(0001) surface of β-Si3N4 covered with NH2 (6.0 nm⁻²) and NH (6.0 nm⁻²), reaction N-H* + N-Zr(C5H5)(NMe2)2* → (N)2Zr(C5H5)(NMe2)* + HNMe2 (later ligand exchange; following N-H* + ZrCp(NMe2)3 → N-Zr(C5H5)(NMe2)2* + HNMe2; the grafted Zr is bonded to one NH of the surface), A_cell = 1.50 nm²; transition-state theory on RPBE//r²SCAN+rVV10 (remark: r2SCAN+rVV10 missed its lab check on barriers; may be largely strain); lg(k/s⁻¹) for passage through the transition state at 100 °C: -1.6; lg(k/s⁻¹) for passage through the transition state at 200 °C: 1.4; lg(k/s⁻¹) for passage through the transition state at 300 °C: 3.3; lg(k/s⁻¹) for passage through the transition state at 400 °C: 4.7
silanol-terminated SiO2(101) in the α-cristobalite structure, αOH = 4.9 OH/nm² (single silanols only), reaction O-SiMe2(OMe)* + O3 → O-SiMe(OMe)(OOOMe)* (oxidant's insertion; following O-H* + SiMe2(OMe)2 → O-SiMe2(OMe)* + MeOH; the grafted Si is bonded to one O of the surface), in-plane supercell area 1.63 nm²; transition-state theory on ωB97M-V//r²SCAN+rVV10 (remark: not checked against measurements; a lower path may exist; one determinant describes ozone poorly); base-10 logarithm of the rate constant (s⁻¹) at 300 °C, with the adsorbed state as the initial state: -0.2; base-10 logarithm of the rate constant (s⁻¹) at 400 °C, with the adsorbed state as the initial state: 1.6